DFT results

compound, case, theory, remark, result
α-cristobalite SiO2(101) at a hydroxyl coverage of 4.9 nm⁻² (one OH per silanol Si), "reaction O-AlMe2* + H2 → O-AlHMe* + CH4 (co-reactant's ligand exchange; following O-H* + AlMe3 → O-AlMe2* + CH4; the grafted Al is bonded to one O and one OH of the surface), cell area 1.63 nm²", r2SCAN+rVV10, -, "highest occupied level of the slab (after the step, with any gaseous product gone, relative to vacuum) -6.91 eV; lowest unoccupied level of the slab (after the step, with any gaseous product gone, relative to vacuum) -1.56 eV; change in the cell's outward dipole (after the step, with any gaseous product gone, from the surface before the step) 0.02 e Å"
V_Si close to the interface between pseudomorphic Ge and Si(001), "0.7 Å inside Si, measured from interface 1, 2 Ge + 2 Si bonded", HISS, one site in one model; a nearby site is lower; a lower state of another sort isn't counted; the same calculation in HSE06 missed its lab check, effective correlation energy U (charge -1) 0.41 eV